| Crystal | Symmetry | Case | Functional | OH adsorption energy (HSE06) [eV] |
|---|---|---|---|---|
| GaCrO3(100) slab | #12 | slab: large | the study of adsorption in HSE06 (starting from r2SCAN's structures) | 1.25 |
| AlTaO4(001) slab | #12 | slab: large | the study of adsorption in HSE06 (starting from r2SCAN's structures) | 1.86 |
| MnGaO3(1-10) slab | #2 | - | the study of adsorption in HSE06 (starting from r2SCAN's structures) | 1.15 |
| TiCu3(0001) slab | #194 | - | the study of adsorption in HSE06 (starting from r2SCAN's structures) | -0.22 |
| 3R-CuFeO2(01-12) slab | - | - | the study of adsorption in HSE06 (starting from r2SCAN's structures) | 1.14 |
| Ni5Sb4O15(0001) slab | #147 | slab: large | the study of adsorption in HSE06 (starting from r2SCAN's structures) | 1.46 |
| NiHfW3O12(01-12) slab | #148 | slab: large | the study of adsorption in HSE06 (starting from r2SCAN's structures) | 1.55 |
| Fe2Cr3O12(01-12) slab | #148 | slab: large | the study of adsorption in HSE06 (starting from r2SCAN's structures) | 2.35 |
| MgNiTi3SnO10(011) slab | #10 | slab: large | the study of adsorption in HSE06 (starting from r2SCAN's structures) | 1.54 |
| Mg2RhSnSbO8(100) slab | #5 | slab: large | the study of adsorption in HSE06 (starting from r2SCAN's structures) | 1.80 |
| Y2WO6(120) slab | #19 | - | the study of adsorption in HSE06 (starting from r2SCAN's structures) | 0.90 |
| RbNb3O8 | P21/m | (001) surface, slab: large | the study of adsorption in HSE06 (starting from r2SCAN's structures) | 2.44 |
| Mg2PtSn2O8(100) slab | #12 | slab: large | the study of adsorption in HSE06 (starting from r2SCAN's structures) | 2.03 |
| LuY2In3O9 | P63cm | (11-20) surface, slab: large | the study of adsorption in HSE06 (starting from r2SCAN's structures) | 1.34 |
| YBiTeO6(010) slab | #19 | slab: large | the study of adsorption in HSE06 (starting from r2SCAN's structures) | 2.17 |
| α-Mg2V2O7(010) slab | #14 | - | the study of adsorption in HSE06 (starting from r2SCAN's structures) | 2.38 |
| thortveitite (Sc2Si2O7) | - | (110) surface plane, slab: large | the study of adsorption in HSE06 (starting from r2SCAN's structures) | 2.08 |
| NiGa2O4 | P4122 | (110) surface, slab: large | the study of adsorption in HSE06 (starting from r2SCAN's structures) | 0.04 |
| 2H-BaNiO3 | P63/mmc | (10-10) surface, slab: large | the study of adsorption in HSE06 (starting from r2SCAN's structures) | 1.85 |